First-principles data

Calculations on Ba6Ca6Mg(CO3)13 in No. 146 with r2SCAN yield a r2SCAN-calculated ε_inf of 2.75.
With r²SCAN+rVV10, we obtain for KHf2Zr2N5 in No. 166 a cell volume per atom of 13.0 Å3/atom.
With HSE06, we obtain for Ca8Cd2As2S7 in No. 166 a calculated VBM–CBM gap of 1.46 eV.
Calculations on the (001) face of YRuSi in No. 129 with r2SCAN yield a surface formation energy of 0.78 J m⁻².